When KCN [Pmmn] is calculated with r2SCAN (remark: without LO-TO splitting), the maximum zone-center phonon frequency (no LO-TO splitting) is 2144 cm-1.

We ran PET-OMat-S (machine-learned potential) on ordered SnS0.4Se0.2Te0.4 [#12] and found that its average volume per atom is 28.5 Å^3/atom.